phosphorus oxynitride (PON) [P3<sub>2</sub>] by r²SCAN -> electrons per atom (filled shells, P 3p) 1.3, band centre from the valence band top (filled shells, P 3p) -7.15 eV, electrons per atom (filled shells, O 2p) 4.8, band centre from the valence band top (filled shells, O 2p) -5.00 eV, electrons per atom (filled shells, N 2p) 4.4, band centre from the valence band top (filled shells, N 2p) -2.82 eV
SnSc<sub>6</sub>Se<sub>3</sub> [P2<sub>1</sub>/m] by r²SCAN -> electrons per atom (filled shells, Se 4p) 4.7, band centre from the Fermi level (filled shells, Se 4p) -5.02 eV